First-principles data

With r²SCAN, we obtain for hexagonal Ca5(AsO4)3(O2) [P6_3/m] an avg. Bader charge (Ca) of 1.66 e, an avg. Bader charge (As) of 2.80 e and an avg. Bader charge (O) of -1.19 e.
Calculations on rhombohedral KTlCu2Cl6 (potassium thallium copper chloride) [R-3] with r2SCAN with spin–orbit coupling yield a band gap Eg including spin-orbit coupling (r2SCAN) of 0.27 eV.
Calculations on V12AlSb3 [Pmmm] with r²SCAN yield an atomic volume of 15 Å³/atom.
With r²SCAN, we obtain for tetragonal HfAg2Zn3 intermetallic [P4/mmm] a bare intraband plasma frequency ħω_p of 5.68 eV, a lowest bare plasma energy over all polarisations of 4.38 eV, an energy of the lowest-lying plasmon of 13.18 eV, a quasi-static Q_LSPR (−ε1/ε2) at 633 nm of 1.3, an αs (opaque sample) of 30 % and a luminous transmittance T_lum for a 10 nm thin film of 38 %.
Calculations on monoclinic AgCu2Se3 (silver copper selenide) [Cc] with r²SCAN yield a DOS(EF) of 0.82 per eV per atom.
With r²SCAN, we obtain for hexagonal La5Sn3C (lanthanum tin carbide) [P6_3/mcm] a Curie temperature TC of 26 K, a magnetic transition temperature from mean-field theory (MFT) of 35 K, a Curie–Weiss temperature of 33 K and a magnon bandwidth W of 172 meV.
With r²SCAN, we obtain for trigonal GdCu3(OH)6Cl3 [P-3m1] a magnetization M of 0.0 Bohr magnetons per atom.
Calculations on orthorhombic Ca2RuIrSn4 intermetallic [Amm2] with r²SCAN yield an E_form of -0.5 eV atom⁻¹.
With r2SCAN+U, we obtain for rhombohedral CeAl(BO3)2 [R-3] a volume magnetization μ0M of 0.11 T.
With r2SCAN+U+rVV10, we obtain for tetragonal Ca2NiO3Br [P4/nmm] an average atomic basin volume of calcium from Bader analysis of 11.9 Å^3, an average atomic basin volume of nickel from Bader analysis of 7.8 Å^3, an average atomic basin volume of oxygen from Bader analysis of 12.8 Å^3 and an average atomic basin volume of bromine from Bader analysis of 33.3 Å^3.
With r²SCAN, we obtain for tetragonal ZrCoGe (zirconium cobalt germanide) [P4/nmm] (remark: metallic, and in good metals electrons carry most of the heat) a Pugh ratio (K/G) of 1.86, a longitudinal elastic wave velocity (vl) of 5.39 km s⁻¹, a transverse elastic wave velocity vt of 3.02 km s⁻¹, an average acoustic velocity of 3.36 km s⁻¹, a Debye temp. of 397 K and a minimal lattice thermal conductivity (k_min) of 1.0 W/(m K).
With r2SCAN+U, we obtain for cubic SrCu3O4 (strontium copper oxide) [Pm-3n] an average atomic basin volume of strontium from Bader analysis of 13.4 Å^3, an average atomic basin volume of copper from Bader analysis of 10.9 Å^3 and an average atomic basin volume of oxygen from Bader analysis of 11.4 Å^3.